First-principles data

At the PET-OMat-S (machine-learned potential) level, the (100) face of ordered Zr0.5Ti0.5Si (Pmn2_1, no. 31) (d_slab = 5.6 Å) shows a surface energy σ of 1.79 J/m2. According to PBEsol, the (001) face of PdAuSn6Bi2 (P2, no. 3) (d_slab = 11.7 Å) has a surface energy σ of 0.43 J/m2. At the MEAM (force field) level, the (111) face of fluorite-type PtAl2 (Fm-3m, no. 225) (d_slab = 6.8 Å) shows a surface energy σ of 0.52 J/m2. According to MACE-MPA-0+D3(BJ) (machine-learned potential), the (100) face of ordered Zr0.5Ti0.5O2 (C2/m, no. 12) (d_slab = 12.1 Å) has a surface energy σ of 0.96 J/m2. At the PBEsol level, the (001) face of CoFe (Cmme, no. 67) (d_slab = 7.9 Å) shows a surface energy σ of 2.87 J/m2. According to PBE, the (0001) face of rh-In2O3 (d_slab = 7.2 Å) (remark: doubtful: it includes the strain energy of another functional's geometry) has a surface energy σ of 1.14 J/m2. According to PBE, the (11-20) face of Li2ZnSi3 (P3m1, no. 156) (d_slab = 6.1 Å) has a surface energy σ of 0.76 J/m2. According to PBE, the (001) face of orthorhombic MnP (Pnma, no. 62) (d_slab = 11.7 Å) has a surface energy σ of 1.95 J/m2. At the PBEsol level, the (101) face of SrCo2P2 (I4/mmm, no. 139) (d_slab = 7.1 Å) shows a surface energy σ of 1.28 J/m2. At the PET-OMat-S (machine-learned potential) level, the (100) face of RuPdGe2 (P2_1, no. 4) (d_slab = 14.7 Å) shows a surface energy σ of 0.87 J/m2. At the PBEsol level, the (100) face of Na2MgCl4 (Pbam, no. 55) (d_slab = 10.3 Å) shows a surface energy σ of 0.35 J/m2. At the PBEsol level, the (010) face of AgTlSe (Pnma, no. 62) (d_slab = 11.5 Å) shows a surface energy σ of 0.35 J/m2. At the PBE level, the (001) face of epsilon-Bi2O3 (d_slab = 8.4 Å) (remark: doubtful: it includes the strain energy of another functional's geometry) shows a surface energy σ of 0.86 J/m2. According to PBE, the (101) face of PtSi4 (P4/nbm, no. 125) (d_slab = 3.6 Å) has a surface energy σ of 0.74 J/m2. At the PBEsol level, the (0001) surface of beta-Sn3N4 (P63/m) (8.6 Å film) shows a surface energy σ of 1.73 J/m2. At the PET-OMat-S (machine-learned potential) level, the (111) face of Mn3Ge (Pm-3m, no. 221) (d_slab = 6.2 Å) shows a surface energy σ of 1.70 J/m2.